Computed values

Within r2SCAN+rVV10, Co<sub>Ge</sub> (site 1 of 2) in GeS<sub>2</sub> (Fdd2, No. 43) (1 out of 12) is found to have a net spin magnetisation per cell of 3 μB and a maximum local spin moment of 1.997 μB.
Er<sub>Ca</sub> (6-fold site) in Ca<sub>5</sub>Ir<sub>3</sub>O<sub>12</sub> (P-62m, No. 189) (1 out of 10) was studied in PBEsol (remark: doubtful), where its substitution energy equals -1.57 eV.
the (11-20) HgSSn surface (P3m1, No. 156) (9.9 Å slab) was studied in HSE12, where its E<sub>vac</sub> − E<sub>CBM</sub> equals 3.45 eV.
FeSi<sub>2</sub> (P4/mmm, No. 123) was studied in PBEsol+DMFT, where its maximum dynamically screened moment of a d shell in the paramagnetic state equals 0.179 μB and its highest instantaneous on-site magnetic moment of the d electrons equals 1.572 μB.
Within PET-OMat-S (machine-learned potential), the (101) surface of MnCo5 (P4/mmm) (4.7 Å film) is found to have a surface energy per unit area of 2.48 J m-2.
C<sub>2</sub>HfSiZr<sub>3</sub> (Cmcm, No. 63) was studied in LDA (remark: doubtful: it includes the strain energy of another functional's geometry), where its ΔH<sub>mix</sub> relative to Zr<sub>4</sub>SiC<sub>2</sub> (Cmcm) and Hf<sub>4</sub>SiC<sub>2</sub> (Cmcm) equals 5.655 meV atom⁻¹.
Within HSE06, VPdS2 (P-6m2) is found to have a density of electronic states g(E) within roughly 0.2 eV on either side of the Fermi level of 0.340 states/eV per atom and a ⟨v<sub>F</sub>⟩ of 4.462 10⁵ m/s.
Within WC, the (11-20) surface of Sc4Pt3Ga (R-3m) (11.6 Å film) is found to have a density of electronic states g(E) within roughly 0.2 eV on either side of the Fermi level of 0.626 states/eV per atom.
Zn substituting for Au (site 1 of 3) in Y4Au3Al (Pmm2) (1 in 12) was studied in PBEsol, where its density of electronic states g(E) within roughly 0.4 eV on either side of the Fermi level equals 0.859 states/eV per atom.
the (100) CaLaZn surface (I4mm, No. 107) (3.6 Å slab) was studied in r²SCAN, where its surface energy per unit area equals 0.91 J m-2.
Within r²SCAN, Ta substituting for Hf in MgV2HfO6 (R3) (1 in 4) is found to have a lattice constant a of 5.152 Å, a unit-cell edge length c of 13.96 Å, an avg. dopant–NN distance (6 neighbors) of 2.008 Å and an atomic volume change ΔΩ/Ω<sub>0</sub> of 0.002 %.
Within HSE06, the (101) AlW surface (P4/nmm, No. 129) (11.3 Å slab) is found to have a calculated E<sub>gap</sub> of 0.00 eV.
the (100) MnN surface (I4/m, No. 87) (11.1 Å slab) was studied in PBEsol, where its surface energy per unit area equals 1.40 J m-2.
Rh<sub>W</sub> in alpha-P<sub>2</sub>W (1 out of 12) was studied in r²SCAN, where its density of electronic states g(E) within roughly 0.4 eV on either side of the Fermi level equals 0.267 states/eV per atom.
Neutral Sb<sub>Te</sub> in SSb<sub>4</sub>Te<sub>2</sub> (R-3m, No. 166) (periodic cell with 28 atoms) was studied in MS0, where its calculated energy of the lowest unoccupied state relative to the highest occupied state equals 0.000 eV.
Ge<sub>2</sub>Ru<sub>3</sub>Ta (P4/mmm, No. 123) was studied in r²SCAN, where its calculated E<sub>gap</sub> equals 0.00 eV.
Within r²SCAN, the (11-20) surface of CdHgS2 (P3m1) (6.2 Å film) is found to have an E<sub>vac</sub> − E<sub>CBM</sub> of 4.07 eV.
Within PBEsol, CaMn<sub>2</sub>NP (Cmcm, No. 63) is found to have a bulk elastic modulus of 173 GPa.
the (110) GaMnSi surface (I4/mmm, No. 139) (8.3 Å slab) was studied in HSE06, where its total magnetic moment per atom equals 0.96 Bohr magnetons per atom.
Ta<sub>V</sub> (site 1 of 2) in Nb<sub>2</sub>O<sub>11</sub>SrV<sub>2</sub> (Cm, No. 8) (1 out of 4) was studied in HSE06, where its substitution energy equals -0.77 eV.
Within PBEsol, a neutral Mo vacancy in WMoSi2 (P4mm) (32-atom cell, from the pure elements) is found to have a formation enthalpy of 3.78 eV.
Ti<sub>Hf</sub> in CuHfPd<sub>2</sub> (Pmmn, No. 59) (1 out of 8) was studied in r²SCAN, where its substitution energy equals 0.50 eV.
Pb substituting for As in La2AsTe (R-3m) (14.3% Pb) was studied in r2SCAN+SOC, where its density of electronic states g(E) within roughly 0.4 eV on either side of the Fermi level equals 0.405 states/eV per atom.
Within AM05, C<sub>2</sub>NTi<sub>3</sub> (C2/m, No. 12) is found to have a density of electronic states g(E) within roughly 0.4 eV on either side of the Fermi level of 0.264 states/eV per atom.